Simulation summary

With r2SCAN molecular dynamics, we obtain for the recoil ejection of HfBr from the surface of originally bare monoclinic HfO2(-111) on which O has been replaced by 2 Br at 0.8 per nm² (HfBr incl. shared ligands, outward surface-normal kick, 6 Hf-O, 1 Br-Hf surface bonds, Hf 2.67 Å below the top atom, 1.31 nm² cell, 0 K) (remark: not checked against measurements; it probably comes clear as an ion, and the cost of making it neutral is counted) an estimated final outward KE of escaped HfBrO2 following a recoil of 20.61 eV of 0.87 eV.